Within rVV10, As2Se3 (diarsenic triselenide) (C2/m) (-1.5% uniaxial strain along [010]) is found to have a lowest zone-center optical phonon frequency (negative if imaginary) of 44.31 1/cm.